Relaxed structures from a DFT study of N on P's site at the In core of the 90° Shockley partial in InP (F-43m)

They can include metastable forms and reference structures, such as a clean host or a free molecule. Learned potentials proposed many of the starting structures, and made any amorphous part.

The defect in the dipole's cell (In288NP287, charge -2), relaxed in r2SCAN:
576
Lattice="20.4103 -20.5032 0.021 22.9027 20.5032 -0.0398 0 0 16.707" pbc="T T T"
P 11.409 -10.68 0.013
In 21.092 -9.831 0.008
In 28.278 -9.809 0.003
P 21.131 -7.274 0.015
P 28.306 -7.262 0.016
In 16.332 -6.405 0.001
In 23.543 -6.411 0.017
In 30.705 -6.411 0.029
P 16.478 -3.85 0.001
P 23.666 -3.857 0.024
P 30.771 -3.864 0.025
In 18.926 -2.997 0.011
In 26.07 -2.967 0.013
P 19.338 -0.461 0.003
P 3.545 -0.435 0.049
In 8.169 0.425 0.006
In 21.748 0.429 -0.005
P 22.061 2.979 0.008
P 29.314 2.953 0.031
In 24.488 3.849 0.008
In 17.353 3.89 0.002
P 31.868 6.32 0.021
P 17.435 6.433 0.009
P 24.596 6.413 0.004
In 34.285 7.228 -0.024
In 12.649 7.261 -0.016
In 19.829 7.274 0.002
In 27.019 7.265 0.006
P 12.646 9.799 -0.009
P 19.841 9.826 -0.002
P 27.051 9.831 -0.009
In 15.042 10.629 0.031
In 22.236 10.691 -0.013
In 29.473 10.684 -0.005
P 22.186 13.25 -0.03
P 29.441 13.252 -0.026
In 17.391 14.025 -0.016
P 26.372 -0.429 0.052
In 31.808 3.711 0.08
P 15.008 13.172 0.071
In 33.169 -3.074 0.228
In 14.527 0.591 0.2
P 33.907 -0.599 0.788
In 12.03 0.598 1.445
P 35.969 -0.629 1.693
P 12.742 -3.715 1.922
In 12.666 -6.295 2.024
P 29.937 -0.466 2.043
In 40.891 0.453 2.023
P 11.407 3.038 2.023
In 6.769 3.89 1.987
In 9.069 7.294 2.038
P 20.856 16.639 2.038
In 23.239 17.512 2.034
P 22.878 20.061 2.033
P 17.655 -17.501 2.065
In 20.07 -16.649 2.07
P 19.929 -14.096 2.084
P 27.094 -14.068 2.064
In 15.023 -13.276 2.089
In 22.338 -13.248 2.084
P 15.033 -10.694 2.09
P 22.297 -10.693 2.09
P 29.451 -10.672 2.088
In 31.862 -9.888 2.097
In 10.208 -9.762 2.102
In 17.462 -9.833 2.097
In 24.704 -9.842 2.086
P 31.845 -7.357 2.1
P 17.511 -7.266 2.107
P 24.73 -7.285 2.096
P 10.224 -7.169 2.091
In 19.94 -6.416 2.107
In 27.127 -6.411 2.099
P 20.079 -3.856 2.12
P 27.221 -3.859 2.097
P 5.228 -3.809 2.094
In 36.504 -3.133 2.064
In 22.506 -2.983 2.114
In 29.621 -3.012 2.102
In 7.65 -2.904 2.128
In 15.271 -2.931 2.065
P 15.884 -0.443 2.124
P 22.825 -0.434 2.133
In 4.79 0.433 2.118
In 18.26 0.416 2.121
In 25.236 0.462 2.117
P 4.405 2.977 2.057
P 18.488 2.973 2.092
P 25.67 3.002 2.113
In 35.522 3.709 2.054
In 20.886 3.842 2.1
In 28.136 3.842 2.112
In 13.772 3.94 2.057
P 35.499 6.314 2.055
P 21.001 6.402 2.093
P 28.223 6.413 2.104
P 13.835 6.473 2.089
In 30.67 7.225 2.11
In 16.243 7.256 2.098
In 23.403 7.274 2.091
P 16.248 9.799 2.11
P 23.436 9.837 2.079
P 30.702 9.817 2.084
In 18.638 10.656 2.089
In 25.846 10.7 2.078
P 18.594 13.206 2.077
P 25.813 13.264 2.061
In 20.976 14.083 2.063
In 28.229 14.132 2.065
In 34.226 -6.529 2.201
P 7.244 -0.364 2.232
P 33.013 2.863 2.218
P 34.16 -3.996 2.355
In 32.288 0.382 2.539
P 12.298 -0.417 3.842
In 37.103 0.427 3.908
P 39.593 -0.432 4.022
P 13.853 -7.184 4.148
In 11.637 -2.883 4.086
In 1.156 0.437 4.141
In 28.814 0.415 4.115
P 14.905 2.971 4.134
P 36.866 2.973 4.111
P 7.858 3.116 4.146
In 39.308 3.836 4.108
In 10.251 3.944 4.123
P 10.256 6.485 4.128
In 34.298 7.234 4.149
P 29.507 13.319 4.149
In 24.58 14.095 4.148
P 24.451 16.65 4.128
In 19.647 17.53 4.105
P 21.25 -17.516 4.17
In 23.65 -16.659 4.18
P 16.286 -14.105 4.168
P 23.52 -14.108 4.18
In 18.71 -13.255 4.174
In 25.916 -13.261 4.178
P 11.413 -10.675 4.186
P 18.686 -10.693 4.178
P 25.865 -10.71 4.184
In 28.257 -9.864 4.182
In 13.828 -9.77 4.166
In 21.104 -9.84 4.182
P 21.147 -7.282 4.186
P 28.25 -7.327 4.191
In 30.664 -6.583 4.195
In 16.305 -6.369 4.189
In 23.559 -6.421 4.187
In 9.027 -6.232 4.186
P 30.626 -4.066 4.177
P 23.688 -3.863 4.192
P 37.715 -3.904 4.158
P 16.415 -3.805 4.202
P 9.06 -3.624 4.194
In 3.949 -2.987 4.175
In 18.885 -2.974 4.203
In 26.094 -2.982 4.187
P 3.556 -0.444 4.166
P 26.411 -0.432 4.192
In 14.693 0.398 4.2
In 21.715 0.438 4.247
P 29.335 2.95 4.214
P 22.054 2.988 4.2
In 17.299 3.818 4.177
In 24.477 3.868 4.196
P 31.871 6.345 4.225
P 17.406 6.376 4.184
P 24.601 6.431 4.186
In 19.801 7.24 4.181
In 12.653 7.292 4.178
In 27.023 7.294 4.184
P 12.642 9.829 4.183
P 19.831 9.796 4.173
P 27.073 9.864 4.168
In 15.053 10.611 4.203
In 22.225 10.673 4.169
In 29.499 10.734 4.162
P 15.034 13.147 4.237
P 22.181 13.231 4.151
In 17.398 14.045 4.166
P 19.296 -0.437 4.275
In 31.837 3.753 4.303
In 32.921 -3.125 4.436
In 8.356 0.601 4.369
P 32.241 -0.638 5.061
In 10.833 0.588 5.649
P 30.205 -0.62 6.005
P 36.176 -0.5 6.05
In 40.833 0.435 6.12
P 17.63 -17.513 6.246
P 15.055 -10.655 6.25
In 36.514 -3.049 6.227
P 11.415 3.037 6.186
In 35.641 3.839 6.244
In 13.804 3.86 6.238
P 35.559 6.406 6.235
In 9.073 7.283 6.234
P 18.602 13.192 6.242
P 25.803 13.249 6.239
In 20.977 14.094 6.233
In 28.218 14.109 6.233
P 20.851 16.653 6.195
In 23.234 17.527 6.211
P 22.867 20.078 6.179
In 20.054 -16.663 6.27
P 19.919 -14.106 6.269
P 27.093 -14.073 6.288
In 22.331 -13.257 6.277
In 15.074 -13.224 6.256
P 22.291 -10.699 6.277
P 29.453 -10.676 6.274
In 31.857 -9.87 6.299
In 10.211 -9.759 6.274
In 17.484 -9.817 6.262
In 24.698 -9.85 6.282
P 17.533 -7.256 6.26
P 24.722 -7.292 6.284
P 31.846 -7.334 6.309
P 10.223 -7.168 6.278
In 34.243 -6.538 6.339
In 19.961 -6.408 6.272
In 27.121 -6.437 6.284
In 12.666 -6.3 6.262
P 20.108 -3.853 6.274
P 27.2 -3.886 6.288
P 5.207 -3.839 6.258
P 12.732 -3.716 6.27
In 29.601 -3.112 6.263
In 22.539 -2.983 6.285
In 7.617 -2.912 6.266
In 15.237 -2.913 6.315
P 6.995 -0.424 6.307
P 22.929 -0.44 6.301
In 4.629 0.428 6.293
In 18.076 0.43 6.35
In 25.344 0.457 6.309
P 4.395 2.984 6.265
P 18.451 2.975 6.286
P 25.674 3.007 6.285
In 20.864 3.837 6.285
In 6.769 3.883 6.309
In 28.123 3.852 6.276
P 13.827 6.415 6.251
P 20.988 6.399 6.276
P 28.224 6.42 6.273
In 16.228 7.232 6.272
In 23.393 7.269 6.273
In 30.658 7.269 6.287
P 16.248 9.776 6.283
P 23.43 9.83 6.261
P 30.696 9.847 6.259
In 18.637 10.642 6.259
In 25.841 10.688 6.257
P 34.203 -4 6.416
P 15.614 -0.372 6.439
P 33.225 2.935 6.385
In 33.88 0.446 6.69
P 10.557 -0.441 8.021
In 37.377 0.4 8.11
P 39.766 -0.454 8.248
P 16.288 -14.09 8.349
In 13.844 -9.798 8.347
P 13.895 -7.226 8.327
P 37.719 -3.943 8.293
In 11.265 -2.903 8.262
P 26.642 -0.426 8.31
In 1.113 0.432 8.348
In 29.146 0.42 8.303
P 36.888 2.936 8.312
P 29.391 2.977 8.331
In 39.297 3.85 8.302
In 10.278 3.892 8.287
P 10.247 6.441 8.317
In 12.644 7.254 8.338
In 34.307 7.253 8.33
P 27.052 9.829 8.349
In 22.232 10.696 8.347
P 22.184 13.254 8.33
P 29.439 13.254 8.332
In 17.397 14.015 8.325
In 24.587 14.11 8.327
P 24.462 16.667 8.304
In 19.653 17.492 8.289
P 21.27 -17.512 8.367
In 23.685 -16.659 8.403
P 23.528 -14.104 8.372
In 25.927 -13.253 8.392
In 18.708 -13.239 8.356
P 11.418 -10.661 8.365
P 18.683 -10.676 8.357
P 25.89 -10.692 8.376
In 21.1 -9.824 8.362
In 28.279 -9.808 8.359
P 21.148 -7.264 8.366
P 28.309 -7.258 8.375
In 16.338 -6.395 8.355
In 23.563 -6.398 8.37
In 30.713 -6.42 8.395
In 8.945 -6.348 8.373
P 30.783 -3.86 8.39
P 8.84 -3.787 8.385
P 16.485 -3.841 8.355
P 23.714 -3.839 8.375
In 3.97 -2.971 8.355
In 18.936 -2.989 8.37
In 26.132 -2.957 8.389
P 19.346 -0.452 8.373
P 3.537 -0.434 8.414
In 8.175 0.423 8.383
In 21.763 0.431 8.378
P 7.922 2.99 8.422
P 22.061 2.984 8.369
P 14.95 3.116 8.374
In 31.87 3.788 8.423
In 17.336 3.898 8.377
In 24.485 3.858 8.377
P 17.427 6.44 8.371
P 24.595 6.419 8.363
P 31.881 6.372 8.366
In 19.82 7.28 8.364
In 27.02 7.263 8.369
P 12.641 9.794 8.356
P 19.836 9.831 8.358
In 15.047 10.597 8.37
In 29.471 10.687 8.355
P 15.023 13.134 8.396
In 33.202 -3.113 8.574
In 14.503 0.602 8.571
P 33.999 -0.647 9.061
In 12.009 0.607 9.821
P 36.028 -0.657 10.01
P 12.749 -3.713 10.286
P 17.628 -17.507 10.424
In 20.038 -16.648 10.436
P 19.919 -14.093 10.443
In 15.035 -13.263 10.44
P 15.043 -10.682 10.441
P 22.297 -10.681 10.448
P 29.444 -10.671 10.445
In 17.471 -9.823 10.448
In 12.672 -6.294 10.383
In 36.542 -3.165 10.396
In 15.276 -2.93 10.419
P 22.966 -0.429 10.45
In 25.436 0.432 10.428
In 40.846 0.444 10.373
P 11.332 3.029 10.417
P 25.714 2.99 10.445
In 35.544 3.732 10.399
In 13.711 3.932 10.446
P 35.518 6.333 10.404
P 20.999 6.409 10.45
P 28.245 6.384 10.444
P 13.817 6.464 10.449
In 9.054 7.297 10.396
P 23.438 9.843 10.437
P 30.706 9.821 10.44
In 18.625 10.656 10.447
In 25.85 10.706 10.435
P 18.581 13.207 10.433
P 25.82 13.272 10.418
In 20.965 14.085 10.419
In 28.237 14.149 10.423
P 20.839 16.64 10.39
In 23.223 17.511 10.389
P 22.842 20.057 10.383
P 27.113 -14.143 10.473
In 22.327 -13.238 10.453
In 31.851 -9.881 10.46
In 10.214 -9.763 10.461
In 24.7 -9.814 10.45
P 17.526 -7.256 10.456
P 24.742 -7.26 10.455
P 31.833 -7.348 10.479
P 10.231 -7.172 10.45
In 34.241 -6.6 10.528
In 19.956 -6.404 10.457
In 27.142 -6.386 10.463
P 5.242 -3.786 10.456
P 20.113 -3.845 10.467
P 27.279 -3.834 10.471
In 22.547 -2.969 10.465
In 29.696 -2.983 10.513
In 7.658 -2.847 10.522
P 15.866 -0.437 10.487
P 30.132 -0.449 10.45
In 4.771 0.436 10.484
In 18.245 0.421 10.481
P 33.053 2.931 10.537
P 4.486 2.989 10.481
P 18.487 2.978 10.453
In 20.886 3.849 10.459
In 28.183 3.802 10.468
In 30.68 7.231 10.476
In 16.226 7.251 10.461
In 23.403 7.28 10.451
P 16.235 9.794 10.47
P 34.227 -4.088 10.64
P 7.244 -0.287 10.635
In 6.914 3.791 10.671
In 32.566 0.42 10.852
P 12.259 -0.406 12.216
In 37.041 0.397 12.297
In 11.64 -2.88 12.447
P 39.556 -0.439 12.379
P 21.229 -17.52 12.525
In 23.624 -16.663 12.536
P 16.275 -14.114 12.524
P 23.521 -14.104 12.534
In 18.694 -13.253 12.529
In 25.92 -13.237 12.528
P 11.421 -10.68 12.54
P 18.682 -10.69 12.532
P 25.867 -10.689 12.538
In 13.834 -9.771 12.52
In 21.098 -9.83 12.536
In 28.26 -9.835 12.537
P 21.153 -7.272 12.54
P 13.862 -7.185 12.502
In 16.314 -6.369 12.539
In 23.564 -6.399 12.545
In 9.029 -6.235 12.542
P 37.702 -3.913 12.527
P 16.43 -3.806 12.549
P 23.719 -3.845 12.547
In 3.933 -2.987 12.529
In 18.9 -2.973 12.544
P 3.524 -0.452 12.519
P 26.542 -0.428 12.544
In 1.124 0.43 12.493
In 21.771 0.428 12.545
P 14.894 2.969 12.492
P 22.079 2.982 12.536
P 36.835 2.954 12.473
N 7.918 3.16 12.517
In 17.29 3.822 12.531
In 24.508 3.848 12.536
In 39.272 3.822 12.467
In 10.018 3.876 12.481
P 10.204 6.429 12.479
P 17.4 6.38 12.543
P 24.614 6.417 12.529
In 19.797 7.243 12.536
In 34.306 7.23 12.505
In 12.609 7.251 12.532
In 27.039 7.275 12.527
P 12.62 9.797 12.537
P 19.824 9.8 12.529
P 27.08 9.851 12.515
In 22.219 10.675 12.524
In 29.502 10.732 12.52
P 22.173 13.233 12.507
P 29.51 13.32 12.504
In 17.379 14.038 12.524
In 24.574 14.094 12.502
P 24.436 16.648 12.483
In 19.629 17.527 12.464
P 28.265 -7.298 12.552
In 30.662 -6.48 12.567
P 30.716 -3.968 12.6
P 9.073 -3.625 12.551
In 26.135 -2.962 12.567
P 19.337 -0.439 12.6
In 14.666 0.399 12.563
In 29.028 0.362 12.646
P 29.371 2.944 12.573
P 31.885 6.338 12.578
In 15.031 10.595 12.567
P 15.017 13.131 12.605
In 33.094 -3.081 12.689
In 8.328 0.928 12.697
In 31.858 3.739 12.663
P 32.594 -0.68 13.06
In 10.811 0.666 13.996
In 6.9 3.805 14.354
P 36.233 -0.497 14.505
In 40.8 0.424 14.479
P 11.375 3.108 14.509
P 22.842 20.073 14.536
P 17.601 -17.521 14.6
In 20.018 -16.665 14.612
P 19.908 -14.105 14.619
P 27.112 -14.134 14.586
In 15.061 -13.236 14.612
In 22.318 -13.249 14.617
P 15.05 -10.665 14.605
P 22.287 -10.691 14.627
P 29.451 -10.669 14.624
In 31.853 -9.856 14.646
In 10.214 -9.77 14.627
In 17.477 -9.822 14.617
In 24.69 -9.821 14.626
P 17.529 -7.262 14.614
P 24.727 -7.269 14.638
P 10.229 -7.178 14.626
In 19.956 -6.411 14.624
In 27.128 -6.395 14.641
In 12.67 -6.305 14.615
P 20.102 -3.857 14.621
P 5.22 -3.819 14.603
P 12.742 -3.72 14.62
In 22.531 -2.986 14.626
In 36.514 -3.043 14.611
In 7.622 -2.856 14.585
In 29.631 -2.891 14.648
P 7.018 -0.352 14.587
P 22.921 -0.445 14.627
In 4.627 0.423 14.629
In 25.34 0.441 14.613
P 4.473 2.986 14.552
P 18.468 2.968 14.621
P 25.689 2.994 14.631
In 20.881 3.83 14.619
In 28.146 3.842 14.639
In 35.603 3.81 14.611
In 13.783 3.881 14.577
P 13.827 6.428 14.602
P 20.997 6.393 14.62
P 28.228 6.414 14.624
P 35.55 6.385 14.594
In 16.226 7.246 14.631
In 30.665 7.25 14.645
In 9.061 7.295 14.577
In 23.404 7.262 14.615
P 23.435 9.827 14.607
P 30.7 9.834 14.613
In 18.631 10.648 14.616
In 25.847 10.688 14.602
P 18.59 13.197 14.603
P 25.811 13.252 14.586
In 20.966 14.096 14.589
In 28.226 14.124 14.585
P 20.834 16.655 14.558
In 23.219 17.525 14.566
P 31.843 -7.324 14.655
In 34.235 -6.511 14.707
P 27.253 -3.853 14.661
In 15.247 -2.92 14.661
P 30.199 -0.443 14.727
In 18.098 0.423 14.673
P 16.24 9.79 14.651
P 34.2 -3.983 14.787
P 15.634 -0.381 14.775
P 33.198 2.891 14.754
In 33.842 0.369 14.945
P 10.552 -0.426 16.346
In 37.392 0.414 16.536
In 11.266 -2.893 16.598
P 39.777 -0.453 16.639
In 28.81 0.393 16.613
P 7.927 2.993 16.585
In 10.282 3.909 16.647
P 21.269 -17.514 16.68
In 23.683 -16.662 16.668
P 16.283 -14.091 16.706
P 23.528 -14.107 16.698
In 18.703 -13.242 16.71
In 25.924 -13.25 16.67
P 18.675 -10.682 16.712
P 25.889 -10.691 16.698
In 13.835 -9.811 16.7
P 13.89 -7.238 16.68
In 8.946 -6.348 16.71
P 37.707 -3.935 16.685
P 8.843 -3.787 16.698
In 3.97 -2.972 16.699
In 1.12 0.431 16.685
P 36.88 2.943 16.684
P 14.969 3.106 16.686
In 39.289 3.852 16.664
P 10.249 6.455 16.661
In 24.589 14.107 16.674
P 24.463 16.664 16.65
In 19.645 17.494 16.663
